{"formula": "polar o-phase (Pca21) Hf0.75Zr0.25O2 containing uncompensated O vacancies at a site concentration of 3.12%", "case": "zero stress, one Hf24Zr8O62 special quasirandom structure (SQS)", "xc": "HSE06", "remark": "not checked against measurements", "cell parameter a [angstrom]": 5.249, "b lattice parameter [angstrom]": 5.040, "c lattice parameter [angstrom]": 5.052}
{"formula": "cubic trimolybdenum silicide", "sg": "Pm-3n", "case": "unsupported 0.43-nm-thick nanosheet with (110) faces, made, 5-atomic-layer slab, Si termination on both surfaces, 300 K, current ∥ [1-10]", "xc": "r2SCAN", "remark": "not checked against measurements", "width-normalized ballistic conductance at ΔEF = -0.2 eV [G₀/nm]": 5.43, "width-normalized ballistic conductance at ΔEF = -0.1 eV [G₀/nm]": 5.01, "width-normalized ballistic conductance at ΔEF = +0.1 eV [G₀/nm]": 3.39, "width-normalized ballistic conductance at ΔEF = +0.2 eV [G₀/nm]": 3.26}
{"formula": "rhombohedral lithium niobate", "sg": "R3c", "case": "LiNbO3-type, uniaxial strain perpendicular to (0001), lateral lattice parameters fixed", "xc": "PBEsol", "remark": "past the first instability in r2SCAN", "true stress at 12% tensile strain [GPa]": 20.6, "true stress at 15% tensile strain [GPa]": 23.5, "true stress at 16.5% tensile strain [GPa]": 24.4, "true stress at 18% tensile strain [GPa]": 24.2, "true stress at 19.5% tensile strain [GPa]": 23.9, "true stress at 21% tensile strain [GPa]": 23.5}
{"formula": "porous OSG (SiCOH) network of composition Si27C18O45H54 with three Si atoms for every two methyl groups", "case": "one NH3 molecule, bottleneck geometry for a single cell: centre to nearest atom of the empty glass 1.75 Å, shortest guest–glass separation H···H 2.25 Å", "xc": "PBE0-D3(BJ) on r2SCAN+rVV10 geometries", "remark": "not checked against measurements; the glass is a bond-switching model; one of the path's saddles is unconfirmed, so the barrier may be too low", "Ea for permeation (highest transition state on the easiest route through the glass vs. the free gas) [eV]": -0.16, "activation energy for diffusion, from the most stable site to the top of the easiest path through the glass [eV]": 0.17}
{"formula": "α-quartz silica", "sg": "P3221", "case": "O-site Te, ground-state configuration in each charge state", "xc": "DD-r2SCAN", "remark": "the supercell may bias an open shell's anisotropy; not checked against measurements", "change in formation energy per unit tensile biaxial strain in the (001) plane for charge state +1 with the Fermi level at the valence band maximum [meV/%]": -160, "rate of change of the formation energy with uniaxial-stress tensile strain along [100], q = +1, Fermi energy at the valence band edge, lowest value over orientations [meV/%]": -123, "max. dE_f/dε over orientations (uniaxial stress ∥ [100], tensile ε > 0, q = +1, EF = E_VBM) [meV/%]": -37}
{"formula": "Sb + Pb system (two neutral atoms in free space)", "case": "unrestricted formalism, lowest electronic state obtained", "xc": "scalar-relativistic Hartree-Fock", "remark": "unlike r2SCAN's", "N↑ − N↓ at 0.9 Å separation": 3}
{"formula": "hydroxylated monoclinic HfO2(-111) surface (2.3 terminal OH/nm², 2.3 bridging OH/nm²)", "case": "O atom (in ClHHfO; bonded to H and Hf, and to Hf of the surface) of the adsorbed product of the step (O)2HfCl2* + H2O → (O)2HfCl(OH)* + HCl (earlier: HfCl4 binds at O-H and loses Cl as HCl, then the grafted group loses Cl as HCl to another O-H), adsorbed at a surface density of 0.76 × 10¹⁴ per cm²", "xc": "HSE06 ΔSCF on r2SCAN+rVV10 geometries", "remark": "its lab check passed, but had no case like this; the product may have lower forms", "O 1s core ionization energy (relative to the vacuum level of the surface with no adsorbate, calibrated using one experimental peak) [eV]": 537.44, "EB(O 1s) − EB(substrate O 1s) [eV]": 2.25}
{"formula": "(100) silicon with a 2×1 dimer reconstruction and every dimer atom singly H-terminated", "case": "etch step (*Si)SiBr3 → *SiBr + SiBr2(g) (SiBr2 leaving; once the site has reacted with 2 HBr), 1.18 nm² slab model", "xc": "transition-state theory on HSE06-D3(BJ)//r2SCAN+rVV10", "remark": "r2SCAN+rVV10 missed its lab check on barriers; the products lie above the transition state; the saddle may be that of another motion", "log₁₀ k at 25 °C (barrier crossing, k in s⁻¹)": -11.1, "log₁₀ k at 250 °C (barrier crossing, k in s⁻¹)": -0.7, "log₁₀ k at 600 °C (barrier crossing, k in s⁻¹)": 4.9}
{"formula": "borosilicate glass with four B to 15 Si (modelled as Si30B8O72)", "case": "reaction B-O + H2O → B-OH + H-O of one molecule with one B-O bond, at one 1.37 Å bond picked as typical, with the attacked B bonded to 3 O, and the leaving O to 1 B and 1 Si at an angle of 130° to the bond", "xc": "PBE0-D3(BJ) on r2SCAN+rVV10 geometries", "remark": "not checked against measurements; the glass is a bond-switching model; other bonds change too", "energy of the molecular precursor state relative to the gas-phase molecule plus the empty glass [eV]": -0.48}
{"formula": "amorphous In-Ga-Zn oxide (In:Ga:Zn = 1:3:2)", "case": "In atom (bonded to 5 O; to 6 O without the defect; 3.96 Å from the defect) at an O vacancy (charge +2; the missing O was bonded to 1 In and 3 Ga; nearest metals Ga at 2.2 Å, In at 2.3 Å, Ga at 2.5 Å, Ga at 2.6 Å and Ga at 3.0 Å)", "xc": "r2SCAN", "remark": "not checked against measurements; a learned potential made the glass; without the cell's charged background, about 0.2 eV higher per unit of positive charge; with the core hole its sign may differ", "In 1s XPS binding energy shift (initial-state approximation) referenced to the mean of all In sites in the defect-free film [eV]": 0.45, "In 1s binding energy shift in the initial-state approximation, relative to the same atom without the defect [eV]": 0.26}
{"formula": "amorphous In-Ga-Zn-O (In:Ga:Zn = 1:3:6)", "case": "Ga atom (neighbours O at 1.85, 1.86, 1.88 and 1.89 Å; nearest metal Ga at 2.95 Å; 5.09 Å from the defect) at an O vacancy holding one H (charge 0; as H on metal; the missing O was bonded to 1 Ga and 3 Zn; nearest metals Zn at 1.5 Å, Ga at 2.1 Å, Zn at 2.6 Å, Zn at 3.1 Å and Ga at 3.2 Å)", "xc": "HSE06 on r2SCAN geometries", "remark": "not checked against measurements; a learned potential made the glass; this method's Ga and In couplings were 30 to 70% too small in two measured radicals; the isotropic part lacks core polarization; this form is never the stable one in HSE06", "A_iso(⁶⁹Ga) [MHz]": 19.8, "principal value of A(⁶⁹Ga) with the smallest magnitude [MHz]": 18.8, "principal value of A(⁶⁹Ga) with the second-largest magnitude [MHz]": 19.3, "principal value of A(⁶⁹Ga) with the largest magnitude [MHz]": 21.3}
{"formula": "formation of cyclo[C(CH3)CH2CH2CH2CHCH]* and H* from cyclo[C(CH3)CH2CH2CH2CH2CH]* on the Mo(110) facet", "xc": "optB88-vdW//rev-vdW-DF2", "remark": "the same calculation in rev-vdW-DF2 missed its lab check", "barrier height from the adsorbed reactant to the transition state [eV]": 0.18, "transition-state energy relative to the gas-phase reactant [eV]": -1.25}
{"formula": "pristine iridium (111) substrate", "case": "C atom (bonded to 3 H and Si; one of 3 alike) of intact adsorbed SiMe3(OMe), adsorbed at a surface density of 0.98 × 10¹⁴ per cm²", "xc": "r2SCAN ΔSCF on r2SCAN+rVV10 geometries", "remark": "its lab check passed, but had no case like this", "C 1s core-level binding energy relative to EF (calibrated against one experimental peak) [eV]": 283.51}
{"formula": "the gas-phase dissociative ionization e⁻ + MePO3H2 → CH3PO2OH⁺ (rearranged) + H + 2 e⁻", "case": "parent molecule: methylphosphonic acid", "xc": "CCSD(T)//ωB97X-D3(BJ)", "remark": "not checked against measurements", "thermochemical onset at 0 K [eV]": 12.63}
{"formula": "reaction 3 CoSi(s) + Si3H8(g) → 3 CoSi2(s) + 4 H2(g)", "xc": "optB88-vdW//rev-vdW-DF2", "remark": "not checked against measurements", "reaction energy without zero-point or thermal corrections [eV]": -1.15, "Gibbs free energy of reaction at 200 °C and 1 bar partial pressure of each gas [eV]": -2.61, "Gibbs free energy of reaction at 300 °C and 1 bar partial pressure of each gas [eV]": -2.88, "Gibbs free energy of reaction at 400 °C and 1 bar partial pressure of each gas [eV]": -3.16}
{"formula": "near-interface oxygen vacancy in a-Al2O3/a-In3GaZn2O8", "case": "5.2 Å from interface 2 in a-Al2O3, coordinated by 3 Al", "xc": "HISS", "remark": "one site in one model; shallow levels aren't counted; the defect moves or rebonds away from this site; a lower structure may be missing", "equilibrium charge state over the entire bandgap of amorphous In3GaZn2O8 [e]": 2}
{"formula": "gas-phase dissociative electron attachment e⁻ + TiCpBr → TiBr + Cp⁻", "xc": "B2GP-PLYP-D3(BJ)//ωB97X-D3(BJ)", "remark": "not checked against measurements", "thermochemical onset at 0 K [eV]": 2.90}
{"formula": "S vacancy (V_S) in an unsupported 1T-ZrS2 monolayer", "xc": "r2SCAN+rVV10", "remark": "depends on the cell's size; not checked against measurements", "q = 0 formation energy w.r.t. α-S [eV]": 3.30, "E^f(q = 0) at the Zr-rich limit [eV]": 0.70, "E^f(q = 0) at the S-rich limit [eV]": 3.30}
{"formula": "amorphous In-Ga-O with In:Ga = 3:1", "case": "O atom (neighbours Ga at 1.82 Å (which has 4 O), In at 2.06 Å (5 O), In at 2.22 Å (6 O)), melt-quench model no. 4, without defects, 1 eV smearing, energy calibration from the experimental ZnO peak position", "xc": "r2SCAN with a full core hole", "remark": "such values missed their lab check; a learned potential made the glass", "leading-edge position of the O K-edge XAS at σ_abs = 0.25 Mb [eV]": 531.90, "center of mass of the O K-edge XAS spectrum between 528 and 548 eV [eV]": 538.61, "E_peak (O K-edge XAS, peak 1 of 5) [eV]": 533.9, "O K-edge photoabsorption peak location (no. 2 of 5) [eV]": 536.3, "O K-edge XAS peak energy E_peak (3rd of 5) [eV]": 538.4, "photon energy of the 4th of 5 absorption maxima at the oxygen K edge [eV]": 541.8}
{"formula": "the reaction TiHI3* → TiI3* + H* on Al-terminated Al3Ti(110)", "xc": "harmonic transition-state theory on rev-vdW-DF2", "remark": "this method missed its lab check on barriers; the saddle has no imaginary mode on a rigid slab", "base-10 logarithm of the forward reaction rate constant in s⁻¹ at 200 °C": 6.6, "base-10 logarithm of the forward reaction rate constant in s⁻¹ at 300 °C": 7.7, "base-10 logarithm of the forward reaction rate constant in s⁻¹ at 400 °C": 8.5, "log10 of the reverse reaction rate per site in s⁻¹ at unit coverages and 300 °C": 9.5}
{"formula": "amorphous In-Ga-Zn-O (In:Ga:Zn = 5:1:3)", "case": "O atom (bonded to 2 In, 1 Ga and 1 Zn; 3.76 Å from the defect) at interstitial H (charge -1; as H on metal; nearest metals In at 1.8 Å, Zn at 1.9 Å, In at 2.3 Å, Ga at 2.5 Å and Zn at 3.4 Å)", "xc": "LAK on r2SCAN geometries", "remark": "such values missed their lab check; a learned potential made the glass; usually not the lowest form at this charge", "C_Q(¹⁷O) [MHz]": 1.53}
{"formula": "gaseous HfCl3(NEtMe)", "case": "name: trichloro(ethylmethylamido)hafnium", "xc": "ωB97M-V//ωB97X-D3(BJ)", "nitrogen 2p content of the orbital vacated by vertical electron removal [%]": 63, "hydrogen 1s content of the orbital vacated by vertical electron removal [%]": 12, "hafnium 5d content of the orbital vacated by vertical electron removal [%]": 8, "carbon 2p content of the orbital vacated by vertical electron removal [%]": 7, "chlorine 3p content of the orbital vacated by vertical electron removal [%]": 6, "RMS radius of the vertically ionized orbital [angstrom]": 1.7}
{"formula": "clean Ru(0001) surface versus an a-HfO2 surface with 6.7 OH groups per nm²", "case": "initial uptake of tetrakis(tert-butoxo)hafnium after the inhibitor butylphosphonic acid (100 Pa; a full layer wherever it stays), at 10 Pa precursor", "xc": "transition-state theory on optB88-vdW//r2SCAN+rVV10 (no better than guessing on published processes)", "remark": "r2SCAN+rVV10 missed its lab check on sticking probabilities; first steps on ideal surfaces, not a film's selectivity; one patch of a glass that a learned potential made; this approach missed its lab check on selectivity; uptake on HfO2 is rough; uptake on Ru(0001) may be too low", "log10 of the uptake rate ratio of Ru(0001) to HfO2 at 150 °C": -41.9, "log10 of the uptake rate ratio of Ru(0001) to HfO2 at 250 °C": -33.6}
{"formula": "the reaction Rh(hfac)(CO)2* + O* → Rh(CO)2* + CF3C(O)2CHC(CF3)O* on Rh(211)", "case": "hfac: hexafluoroacetylacetonate", "xc": "harmonic transition-state theory on rev-vdW-DF2", "remark": "this method missed its lab check on barriers; the path may rise further; the barrier may be too low, as DFT didn't follow the whole path; a much lower path may exist; only an estimate, as no saddle converged", "log10 k_fwd (s⁻¹ per site, unit coverages) at 200 °C": -1.9, "log10 k_fwd (s⁻¹ per site, unit coverages) at 300 °C": 0.6, "log10 k_fwd (s⁻¹ per site, unit coverages) at 400 °C": 2.3, "log10 of the reverse reaction rate per site in s⁻¹ at unit coverages and 300 °C": 5.6}